First-principles data

crystal, space group, system, functional, result
CoSn0.75Pt0.25F6, "R-3, rhombohedral", random substitutional alloy, r2SCAN+U, mean sizes of spin moments in atomic spheres (Co) 2.65 μB
CaVRhO4, P21/c, random alloy, r2SCAN+U, mean sizes of spin moments in atomic spheres (V) 1.49 μB
Y0.125Lu0.875VO3, "Pnma, orthorhombic", random substitutional alloy, r2SCAN+U, mean sizes of spin moments in atomic spheres (V) 1.52 μB
GdTi0.125Ga0.875O3, Pnma, random alloy, r2SCAN+U, mean sizes of spin moments in atomic spheres (Gd) 6.86 μB; mean sizes of spin moments in atomic spheres (Ti) 0.65 μB